Simulation summary

According to r2SCAN, a Ga atom (bonded to 5 O; to 4 O without the defect; 2.96 Å from the defect) at interstitial H (charge +1; as a hydroxyl; nearest metals Zn at 2.5 Å, In at 2.6 Å, Ga at 3.0 Å, In at 3.0 Å and In at 3.2 Å) in amorphous InGaZnO4 (remark: such values missed their lab check; a learned potential made the glass; includes a lasting rearrangement of the glass) has a nuclear quadrupole coupling constant C_Q of ⁷¹Ga of 29.3 MHz and an EFG asymmetry parameter η of 0.17. At the r²SCAN+rVV10 level, MeNH2 adsorbed on α-cristobalite SiO2(101) with 4.9 single silanols per nm² (coverage 0.61 per nm², intact) shows an adsorbate net charge from Bader analysis of 0.11 e and a change in vacuum level on adsorption of -0.39 eV. At the transition-state theory on optB88-vdW//r²SCAN+rVV10 level, tricarbonyl(trimethylenemethane)ruthenium adsorbed on a full inhibitor layer of iodoethane (bound by EtI → C2H4* + I* + ½ H2; 2.5 per nm²), less one molecule per cell, on bare Ru(0001) (1.57 nm² cell, gas at 10 Pa) (remark: not checked against measurements; the inhibitors move aside, over an unknown barrier; with estimated vibrations) shows a log10 of the equilibrium fractional coverage by the intact molecule at 250 °C, ignoring reactions of 0.0.